First-principles data

A surface Hf atom (bonded to 3 O and 2 F, and to F of the adsorbate; 3.4 Å below the adsorbate-free surface's top heavy atom) beside reacted NF3 (split into NO (with O from the slab, with no bond to the surface) and 3 × F (on Hf)) on amorphous HfO2 with 6.7 F per nm² (coverage 0.84 per nm²) was studied in r2SCAN+rVV10 (remark: one small patch, and a learned potential made the glass; the surface is metastable, as it has a lower form; other products may be lower), where its shortest Hf–O bond length equals 1.97 Å, its largest bond length d(Hf–O) equals 2.02 Å, its shortest Hf–F bond length equals 2.08 Å, its largest bond length d(Hf–F) equals 2.14 Å and its r(Hf_surf–F_ads) equals 2.16 Å.